Calculated properties

cuprite (Cu2O), Na_Cu-Mg_Cu associate, charge +1, atom: Cu with 2 O at 1.98 to 1.99 Å, 1 Cu at 2.37 Å and 1 Na at 2.57 Å, 2.6 Å from the defect
functional: r2SCAN ΔSCF
remark: such values missed their lab check, which had only other elements
E_B(Cu 2p) − E_B(Cu 2p, perfect crystal): 0.27 eV
Cu 2p initial-state CLS vs. defect-free bulk: -0.17 eV
final-state relaxation contribution to the Cu 2p BE shift from the perfect-lattice value: 0.44 eV